r2SCAN+rVV10 run on LaCs3I4Br2 in P42/m, #84 finished: magnetic moment = 0.0 μB/atom
r2SCAN meta-GGA run on SnLu3C in Pm-3m, #221 finished: magnetic moment = 0.0 μB/atom
r2SCAN meta-GGA run on AgLaBaCl6 in P-6, #174 finished: magnetic moment = 0.0 μB/atom
r2SCAN+D4 run on As2S3 in C2, #5 finished: magnetic moment = 0.0 μB/atom